{"formula": "ordered Mg0.75Cd0.25Te", "sg": "P-43m", "case": "Mn replacing Mg, ordered structure, atoms exchanged with the bulk elements", "xc": "rev-vdW-DF2 with HSE06 band edges", "remark": "not checked against measurements", "defect formation energy E^f for a mid-gap Fermi level [eV]": 1.57, "ground-state defect charge for EF − EV = Eg/2 [e]": 0.00}
{"formula": "amorphous InGaZnO_x (In/Ga/Zn molar ratio 3/1/1)", "case": "Zn atom (neighbours O at 1.96, 2.00, 2.18 and 2.29 Å; H at 1.57 Å; nearest metal Ga at 2.94 Å; 1.57 Å from the defect) at interstitial H (charge -1; as H on metal; nearest metals Zn at 1.6 Å, In at 2.0 Å, In at 2.7 Å, Ga at 3.1 Å and In at 3.4 Å)", "xc": "HSE06 on r2SCAN geometries", "remark": "such values missed their lab check; a learned potential made the glass; usually not the lowest form at this charge; the sign means little, as η is near 1", "C_Q (e²qQ/h) of ⁶⁷Zn [MHz]": -22.1, "electric field gradient asymmetry parameter": 0.92}
{"formula": "the aqueous conversion of [Sr(C3H3O4)(H2O)6]⁺ (dodecahedral, singlet, ligand bound by 2 carboxyl O, protonated at carboxyl O) to [Sr(C3H3O4)(H2O)7]⁺ (square antiprismatic, singlet, ligand bound by 1 carboxyl O, protonated at carboxyl O)", "case": "balanced by liquid water; ligand, in any protonation state: malonate", "xc": "ωB97M-V/SMD//B3LYP-D4 with no outer waters", "remark": "not checked against measurements", "ΔG°(25 °C) [kJ/mol]": 4.3}
{"formula": "bilayer of GaSe-type In2SeTe (Se-In-In-Te from the bottom) sliding from AbbA BaaB to AbbA CbbC stacking", "case": "stacking sequence read from the bottom up, capital letters denote anions", "xc": "rev-vdW-DF2", "remark": "not checked against measurements", "lattice constant set equal to that of the freestanding monolayer [Å]": 4.183, "change in the electrostatic potential discontinuity, top-side minus bottom-side vacuum [mV]": -18.4, "2D switchable OOP polarization (half the absolute change in dipole moment per area) [pC/m]": 0.082}
{"formula": "adsorbate-free In0.5Ga0.5As(110)", "case": "etch step *InF2 + HF(g) → *InF2-F + H (on 1 As), where F is shared with Ga (HF splitting its H-F bond; once the site has reacted with 2 HF), 1.46 nm² surface cell", "xc": "r2SCAN+rVV10", "remark": "the alloy is an ordered stand-in", "new In–F bond length in the product [Å]": 2.35}
{"formula": "bare cubic TaN(100), distorted", "case": "surface Ta atom (bonded to 5 N, and to N of the adsorbate; 0.6 Å below the adsorbate-free surface's top heavy atom; one of 2 alike) beside intact adsorbed SiH(NMe2)3, coverage 0.65 per nm²", "xc": "PBEsol ΔSCF on r2SCAN+rVV10 geometries", "remark": "its lab check passed, but had no case like this; the thin slab distorts; the surface is metastable, as it has a lower form; the slab is probably too thin, so it may be 0.4 eV off", "Ta 4f7/2 binding energy shift relative to the substrate peak [eV]": -0.28}
{"formula": "gas-phase dissociation SeMe(SMe)⁺ → SeMe + SMe⁺ (rearranged)", "xc": "ωB97M-V//ωB97X-D3(BJ)", "remark": "not checked against measurements", "dissociation energy at 0 K [eV]": 2.32}
{"formula": "SiI2OC(CH3)(CHC(CH3)(O))* → acac* + SiI2* step on ScSi(010) (Sc/Si termination, axes c < a < b)", "case": "acac: acetylacetonate", "xc": "harmonic transition-state theory on rev-vdW-DF2", "remark": "this method missed its lab check on barriers; only an estimate, as no saddle converged; a reactant or product has no intact minimum; further bonds break past the saddle", "log10 of the forward rate coefficient in s⁻¹ at 200 °C": 9.4, "log10 of the forward rate coefficient in s⁻¹ at 300 °C": 10.0, "log10 of the forward rate coefficient in s⁻¹ at 400 °C": 10.4}